Experiment gives unstrained Co2FeSi (full Heusler, Fm-3m) a saturation moment per atom of 1.48 μB.
Task: estimate the DFT (PBEsol) result for Heusler Co$_{2}$FeSi (-3.6% uniaxial strain parallel to [001]).
Answer: magnetization M 1.28 μB/atom

Q: What does DFT (PBEsol) give for orthorhombic ordered Mo$_{0.5}$W$_{0.5}$Co$_{3}$ (space group Cmmm, #65)?
A: The magnetization M is 0.41 μB/atom.

Q: What does DFT (PBEsol) give for monoclinic Li$_{2}$TiCrS$_{4}$ (space group P2/m, #10) (remark: doubtful: a reported test of magnetic order or of stability may not show what is said of it)?
A: The magnetization M is 0.26 μB/atom.

Q: What does rev-vdW-DF2 give for FeRhCoSi (space group F-43m) (+2% uniaxial strain along [001])?
A: The magnetization M is 1.15 μB/atom.

Q: What does DFT-LDA give for tetragonal FeCo$_{2}$AlC (space group P4/mmm, #123)?
A: The magnetization M is 0.10 μB/atom.

Q: What does r2SCAN meta-GGA give for tetragonal NaTbO$_{2}$ (space group I4$_{1}$/amd, #141)?
A: The magnetization M is 1.50 μB/atom.

Task: estimate the DFT (PBEsol) result for hexagonal ZrRuSn (space group P$\bar{6}$2m, #189) (using the ZrRuAl cell parameters).
Answer: magnetization M 0.03 μB/atom

Task: estimate the AM05 result for cubic manganese hexafluorozirconate (space group Fm$\bar{3}$m, #225).
Answer: magnetization M 0.62 μB/atom

Q: What does OFR2 give for BiLaO$_{6}$Rh (space group #149)?
A: The magnetization M is 0.11 μB/atom.

Q: What does rev-vdW-DF2 give for trigonal BaIrGeO$_{6}$ (space group P312, #149) (remark: not the ground state)?
A: The magnetization M is 0.23 μB/atom.

Q: What does v2-sregTM give for cubic MnFe$_{2}$In (space group Fm$\bar{3}$m, #225)?
A: The magnetization M is 0.51 μB/atom.

Task: estimate the PBEsol+SOC result for tetragonal CaMo$_{2}$O$_{4}$ (space group I4$_{1}$/amd, #141).
Answer: magnetization M 0.00 μB/atom

Q: What does HSE06 hybrid DFT give for tetragonal MgMnPd$_{4}$Au$_{2}$N$_{2}$ (space group I4/mmm, #139) (remark: not the ground state)?
A: The magnetization M is 0.40 μB/atom.

Task: estimate the DFT-LDA result for 1T-vanadium disulfide.
Answer: magnetization M 0.00 μB/atom

Q: What does r²SCAN+rVV10 give for Sr2Fe2OS2H2 (space group I4/mmm) (on the lattice of Sr2Fe2OS2F2)?
A: The magnetization M is 0.89 μB/atom.

Task: estimate the DFT-LDA result for tetragonal CoNiCu (space group I4mm, #107).
Answer: magnetization M 0.69 μB/atom

Q: What does mBEEF give for tetragonal YCo$_{2}$SiSb (space group I4mm, #107)?
A: The magnetization M is 0.29 μB/atom.

Task: estimate the HISS result for CoV2S6 (space group C2/m).
Answer: magnetization M 0.11 μB/atom

Task: estimate the HISS result for Ca3EuSn8 (space group P-3m1).
Answer: magnetization M 0.58 μB/atom

Q: What does AM05 give for cubic Mn$_{6}$InGaC$_{2}$ (space group Fm$\bar{3}$m, #225) (-1% uniaxial strain parallel to [001])?
A: The magnetization M is 1.45 μB/atom.

Q: What does HSE12s give for hexagonal ZnNi$_{2}$Cu$_{3}$ (space group P6/mmm, #191) (using the MgNi$_{2}$Cu$_{3}$ cell parameters)?
A: The magnetization M is 0.32 μB/atom.

Measurements on LaFeO3 (orthorhombic perovskite, Pnma) at ambient pressure find a saturation moment per atom of 0.0088 μB (single crystal, in a saturating field, weak ferromagnetic moment of canted antiferromagnet, bulk).
Task: estimate the HISS result for rhombohedral lanthanum ferrite (space group R$\bar{3}$c, #167) (at a pressure of 7.5 GPa).
Answer: magnetization M 1.00 μB/atom

Task: estimate the SCAN+rVV10 result for Fe4SbAs (space group Imma).
Answer: magnetization M 1.78 μB/atom

Task: estimate the r2SCAN meta-GGA result for tetragonal SrMnSn (space group P4/nmm, #129).
Answer: magnetization M 0.00 μB/atom